Calculated properties

PET-MAD gives GaAl7 (P4/mmm) (temperature: 800) an average linear CTE (300–800 K, MD with a universal MLIP) of 30.2 ×10⁻⁶ K⁻¹ and a difference between the highest and lowest axial thermal expansion coefficients over 300–800 K from molecular dynamics with a universal machine-learning potential of 3.5 ×10⁻⁶ K⁻¹.
PET-MAD predicts that triclinic Na₂Ca(CO₃)₂ (P1, No. 1) (temperature: 800) has an average linear CTE (300–800 K, MD with a universal MLIP) of 30.3 ×10⁻⁶ K⁻¹.